Simulation summary

HfSn3SSe7 [P3m1] was studied in r²SCAN+D3(BJ), where its effective mass of electrons equals 0.49 m0. RaPbWO6 [P312] was studied in mTASK, where its calculated band gap equals 2.06 eV. Within DFT-PBEsol, GaAl3N3P [Amm2] is found to have a formation enthalpy of -0.85 eV per atom. YAgGa2Al [F222] was studied in DFT-HSE06, where its calculated band gap equals 0.00 eV.